Relaxed structures from a DFT study of Al(N(CH3)2)(C2H5) adsorbed on Al-terminated D023-ZrAl3(110)

They can include metastable forms and reference structures, such as a clean host or a free molecule. Learned potentials proposed many of the starting structures, and made any amorphous part.

A slab (Al67C4H11NZr18), relaxed in rev-vdW-DF2 with the first 48 atoms held:
101
Lattice="12.1265 0 0 -0.2084 12.1247 0 0 0 27.5" pbc="T T F"
Al 6.063 0 6
Al 0.993 1.01 6
Al 8.05 2.021 6
Al 2.979 3.031 6
Al 10.036 4.042 6
Al 4.966 5.052 6
Al -0.104 6.062 6
Al 6.952 7.073 6
Al 1.882 8.083 6
Al 8.938 9.094 6
Al 3.869 10.104 6
Al 10.925 11.114 6
Al 3.529 0.505 7.417
Zr 10.662 1.439 7.417
Zr 5.437 2.602 7.417
Al 0.444 3.537 7.417
Al 7.502 4.546 7.417
Zr 2.508 5.481 7.417
Zr 9.41 6.644 7.417
Al 4.416 7.579 7.417
Al 11.474 8.588 7.417
Zr 6.481 9.523 7.417
Zr 1.256 10.685 7.417
Al 8.389 11.62 7.417
Al 6.063 0 8.834
Al 0.993 1.01 8.834
Al 8.05 2.021 8.834
Al 2.979 3.031 8.834
Al 10.036 4.042 8.834
Al 4.966 5.052 8.834
Al -0.104 6.062 8.834
Al 6.952 7.073 8.834
Al 1.882 8.083 8.834
Al 8.938 9.094 8.834
Al 3.869 10.104 8.834
Al 10.925 11.114 8.834
Zr 3.451 0.581 10.25
Al 10.584 1.516 10.25
Al 5.515 2.525 10.25
Zr 0.522 3.46 10.25
Zr 7.423 4.623 10.25
Al 2.43 5.558 10.25
Al 9.488 6.567 10.25
Zr 4.495 7.502 10.25
Zr 11.396 8.665 10.25
Al 6.403 9.599 10.25
Al 1.334 10.608 10.25
Zr 8.467 11.543 10.25
Al 8.049 2.017 11.583
Al 10.037 4.044 11.578
Al 12.021 6.052 11.636
Al 1.875 8.083 11.566
Al 3.87 10.106 11.585
Al 5.853 12.122 11.585
Al 1.005 1.027 11.725
Al 2.96 3.022 11.723
Al 4.975 5.066 11.716
Al 6.942 7.064 11.71
Al 8.966 9.111 11.745
Al 10.913 11.102 11.719
Zr 1.268 10.687 13.048
Zr 10.651 1.44 13.059
Zr 5.436 2.59 13.05
Zr 2.507 5.501 13.054
Zr 9.418 6.609 13.056
Zr 6.488 9.52 13.064
Al 11.458 8.61 13.317
Al 3.459 0.576 13.423
Al 0.473 3.528 13.418
Al 7.404 4.602 13.362
Al 4.482 7.525 13.377
Al 8.461 11.55 13.411
Al 8.035 2.007 14.235
Al 9.981 3.992 14.208
Al 1.944 8.11 14.199
Al 3.879 10.117 14.236
Al 5.856 12.122 14.239
Al -0.013 6.127 14.424
Al 2.953 3.036 14.548
Al 4.964 5.066 14.545
Al 6.917 7.089 14.531
Al 0.993 1.034 14.55
Al 8.958 9.073 14.599
Al 10.919 11.069 14.554
Al 9.658 6.362 15.867
N 11.593 6.305 16.345
H 11.785 8.421 16.449
H 11.597 4.2 16.68
H 7.464 4.293 16.854
C -0.058 7.526 17.025
H 1.044 7.516 17.133
C 11.955 5.125 17.161
H 0.926 5.048 17.265
C 8.616 6.034 17.537
H 7.753 6.724 17.565
H 8.947 3.864 17.722
C 8.115 4.587 17.695
H 11.628 7.604 18.035
H 11.509 5.193 18.168
H 9.24 6.316 18.405
H 7.532 4.447 18.621

A slab (Al67C4H11NZr18), relaxed in rev-vdW-DF2 with the first 48 atoms held:
101
Lattice="12.1265 0 0 -0.2084 12.1247 0 0 0 27.5" pbc="T T F"
Al 6.063 0 6
Al 0.993 1.01 6
Al 8.05 2.021 6
Al 2.979 3.031 6
Al 10.036 4.042 6
Al 4.966 5.052 6
Al -0.104 6.062 6
Al 6.952 7.073 6
Al 1.882 8.083 6
Al 8.938 9.094 6
Al 3.869 10.104 6
Al 10.925 11.114 6
Al 3.529 0.505 7.417
Zr 10.662 1.439 7.417
Zr 5.437 2.602 7.417
Al 0.444 3.537 7.417
Al 7.502 4.546 7.417
Zr 2.508 5.481 7.417
Zr 9.41 6.644 7.417
Al 4.416 7.579 7.417
Al 11.474 8.588 7.417
Zr 6.481 9.523 7.417
Zr 1.256 10.685 7.417
Al 8.389 11.62 7.417
Al 6.063 0 8.834
Al 0.993 1.01 8.834
Al 8.05 2.021 8.834
Al 2.979 3.031 8.834
Al 10.036 4.042 8.834
Al 4.966 5.052 8.834
Al -0.104 6.062 8.834
Al 6.952 7.073 8.834
Al 1.882 8.083 8.834
Al 8.938 9.094 8.834
Al 3.869 10.104 8.834
Al 10.925 11.114 8.834
Zr 3.451 0.581 10.25
Al 10.584 1.516 10.25
Al 5.515 2.525 10.25
Zr 0.522 3.46 10.25
Zr 7.423 4.623 10.25
Al 2.43 5.558 10.25
Al 9.488 6.567 10.25
Zr 4.495 7.502 10.25
Zr 11.396 8.665 10.25
Al 6.403 9.599 10.25
Al 1.334 10.608 10.25
Zr 8.467 11.543 10.25
Al 8.051 2.024 11.585
Al 10.038 4.044 11.585
Al -0.105 6.06 11.585
Al 1.889 8.083 11.567
Al 3.87 10.115 11.636
Al 5.854 12.122 11.582
Al 1.013 1.02 11.722
Al 2.968 3.014 11.724
Al 4.978 5.064 11.72
Al 6.926 7.056 11.741
Al 8.948 9.102 11.71
Al 10.915 11.101 11.716
Zr 2.497 5.479 13.047
Zr 10.664 1.451 13.051
Zr 5.449 2.604 13.058
Zr 9.403 6.645 13.062
Zr 6.471 9.557 13.056
Zr 1.258 10.665 13.053
Al 4.433 7.555 13.32
Al 3.502 0.512 13.415
Al 0.514 3.466 13.423
Al 7.431 4.617 13.415
Al 11.408 8.641 13.38
Al 8.486 11.564 13.358
Al 6.12 0.06 14.214
Al 8.066 2.035 14.239
Al 10.036 4.045 14.239
Al 12.011 6.049 14.236
Al 1.821 8.055 14.2
Al 3.777 10.035 14.422
Al 1.022 1.005 14.546
Al 2.979 3.008 14.549
Al 8.97 9.079 14.526
Al 10.925 11.1 14.542
Al 4.971 5.097 14.553
Al 6.932 7.097 14.591
Al 6.233 9.873 15.867
N 4.295 9.872 16.345
H 4.174 7.75 16.456
H 4.237 11.975 16.689
C 3.844 8.638 17.019
H 2.74 8.609 17.098
C 3.878 11.04 17.151
H 2.777 11.094 17.214
H 8.212 10.702 17.27
C 7.293 10.145 17.531
H 8.269 8.175 17.627
H 4.259 8.582 18.041
H 6.729 10.81 18.211
H 4.287 10.977 18.174
C 7.667 8.844 18.265
H 6.776 8.271 18.569
H 8.256 9.035 19.177

A slab (Al67C4H11NZr18), relaxed in rev-vdW-DF2 with the first 48 atoms held:
101
Lattice="12.1265 0 0 -0.2084 12.1247 0 0 0 27.5" pbc="T T F"
Al 6.063 0 6
Al 0.993 1.01 6
Al 8.05 2.021 6
Al 2.979 3.031 6
Al 10.036 4.042 6
Al 4.966 5.052 6
Al -0.104 6.062 6
Al 6.952 7.073 6
Al 1.882 8.083 6
Al 8.938 9.094 6
Al 3.869 10.104 6
Al 10.925 11.114 6
Al 3.529 0.505 7.417
Zr 10.662 1.439 7.417
Zr 5.437 2.602 7.417
Al 0.444 3.537 7.417
Al 7.502 4.546 7.417
Zr 2.508 5.481 7.417
Zr 9.41 6.644 7.417
Al 4.416 7.579 7.417
Al 11.474 8.588 7.417
Zr 6.481 9.523 7.417
Zr 1.256 10.685 7.417
Al 8.389 11.62 7.417
Al 6.063 0 8.834
Al 0.993 1.01 8.834
Al 8.05 2.021 8.834
Al 2.979 3.031 8.834
Al 10.036 4.042 8.834
Al 4.966 5.052 8.834
Al -0.104 6.062 8.834
Al 6.952 7.073 8.834
Al 1.882 8.083 8.834
Al 8.938 9.094 8.834
Al 3.869 10.104 8.834
Al 10.925 11.114 8.834
Zr 3.451 0.581 10.25
Al 10.584 1.516 10.25
Al 5.515 2.525 10.25
Zr 0.522 3.46 10.25
Zr 7.423 4.623 10.25
Al 2.43 5.558 10.25
Al 9.488 6.567 10.25
Zr 4.495 7.502 10.25
Zr 11.396 8.665 10.25
Al 6.403 9.599 10.25
Al 1.334 10.608 10.25
Zr 8.467 11.543 10.25
Al 6.063 0.005 11.587
Al 8.048 2.019 11.59
Al 10.047 4.038 11.585
Al -0.103 6.074 11.562
Al 1.88 8.078 11.601
Al 3.862 10.107 11.585
Al 1.004 1.014 11.716
Al 2.963 3.012 11.729
Al 4.978 5.064 11.721
Al 6.954 7.074 11.692
Al 8.958 9.114 11.722
Al 10.912 11.098 11.726
Zr 10.646 1.439 13.047
Zr 9.427 6.633 13.046
Zr 6.473 9.544 13.041
Zr 5.438 2.609 13.072
Zr 2.488 5.485 13.06
Zr 1.265 10.666 13.06
Al 0.486 3.455 13.339
Al 3.475 0.54 13.376
Al 4.51 7.495 13.353
Al 11.423 8.636 13.428
Al 8.45 11.56 13.407
Al 7.427 4.622 13.463
Al 6.063 0.012 14.242
Al 8.045 2.023 14.245
Al 10.024 4.029 14.236
Al 11.988 6.038 14.198
Al 3.875 10.095 14.238
Al 1.911 8.083 14.256
Al 1.004 1.019 14.533
Al 2.971 2.965 14.516
Al 6.987 7.108 14.474
Al 8.951 9.113 14.544
Al 10.911 11.101 14.55
Al 4.984 5.053 14.69
Al 2.457 5.418 15.893
H 4.502 7.539 16.455
N 4.348 5.418 16.557
H 0.088 3.586 16.911
H 4.355 3.364 17.109
C 4.729 6.715 17.151
H 0.421 6.09 17.318
H 5.811 6.746 17.379
C 4.64 4.342 17.527
C 1.243 5.368 17.475
C 0.654 3.978 17.773
H 5.72 4.311 17.76
H 1.44 3.239 17.996
H 4.178 6.887 18.093
H 1.793 5.744 18.358
H 4.084 4.501 18.468
H -0.035 3.994 18.635

A slab (Al67C4H11NZr18), relaxed in rev-vdW-DF2 with the first 48 atoms held:
101
Lattice="12.1265 0 0 -0.2084 12.1247 0 0 0 27.5" pbc="T T F"
Al 6.063 0 6
Al 0.993 1.01 6
Al 8.05 2.021 6
Al 2.979 3.031 6
Al 10.036 4.042 6
Al 4.966 5.052 6
Al -0.104 6.062 6
Al 6.952 7.073 6
Al 1.882 8.083 6
Al 8.938 9.094 6
Al 3.869 10.104 6
Al 10.925 11.114 6
Al 3.529 0.505 7.417
Zr 10.662 1.439 7.417
Zr 5.437 2.602 7.417
Al 0.444 3.537 7.417
Al 7.502 4.546 7.417
Zr 2.508 5.481 7.417
Zr 9.41 6.644 7.417
Al 4.416 7.579 7.417
Al 11.474 8.588 7.417
Zr 6.481 9.523 7.417
Zr 1.256 10.685 7.417
Al 8.389 11.62 7.417
Al 6.063 0 8.834
Al 0.993 1.01 8.834
Al 8.05 2.021 8.834
Al 2.979 3.031 8.834
Al 10.036 4.042 8.834
Al 4.966 5.052 8.834
Al -0.104 6.062 8.834
Al 6.952 7.073 8.834
Al 1.882 8.083 8.834
Al 8.938 9.094 8.834
Al 3.869 10.104 8.834
Al 10.925 11.114 8.834
Zr 3.451 0.581 10.25
Al 10.584 1.516 10.25
Al 5.515 2.525 10.25
Zr 0.522 3.46 10.25
Zr 7.423 4.623 10.25
Al 2.43 5.558 10.25
Al 9.488 6.567 10.25
Zr 4.495 7.502 10.25
Zr 11.396 8.665 10.25
Al 6.403 9.599 10.25
Al 1.334 10.608 10.25
Zr 8.467 11.543 10.25
Al 8.049 2.017 11.583
Al 10.037 4.044 11.578
Al 12.021 6.052 11.637
Al 1.875 8.083 11.566
Al 3.869 10.106 11.585
Al 5.853 12.122 11.585
Al 1.005 1.027 11.725
Al 2.96 3.022 11.723
Al 4.975 5.066 11.716
Al 6.941 7.064 11.71
Al 8.966 9.111 11.745
Al 10.913 11.102 11.719
Zr 1.267 10.687 13.048
Zr 10.65 1.44 13.059
Zr 5.436 2.59 13.05
Zr 2.506 5.501 13.054
Zr 9.418 6.609 13.056
Zr 6.488 9.52 13.064
Al 11.458 8.61 13.317
Al 3.459 0.576 13.423
Al 0.472 3.528 13.418
Al 7.404 4.602 13.361
Al 4.481 7.525 13.377
Al 8.461 11.55 13.411
Al 8.035 2.007 14.235
Al 9.98 3.992 14.208
Al 1.943 8.11 14.2
Al 3.879 10.117 14.236
Al 5.855 12.122 14.239
Al -0.015 6.127 14.425
Al 2.952 3.036 14.548
Al 4.964 5.066 14.544
Al 6.917 7.089 14.531
Al 0.993 1.034 14.55
Al 8.958 9.073 14.599
Al 10.919 11.069 14.553
Al 9.654 6.36 15.867
N 11.589 6.304 16.346
H 11.781 8.42 16.449
H 11.593 4.199 16.68
H 7.442 4.306 16.843
C -0.064 7.525 17.027
H 1.037 7.515 17.138
C 11.951 5.124 17.162
H 0.921 5.048 17.268
C 8.61 6.031 17.535
H 7.754 6.73 17.57
H 8.919 3.857 17.711
C 8.095 4.589 17.686
H 11.619 7.604 18.035
H 11.503 5.191 18.169
H 9.239 6.302 18.405
H 7.509 4.45 18.61
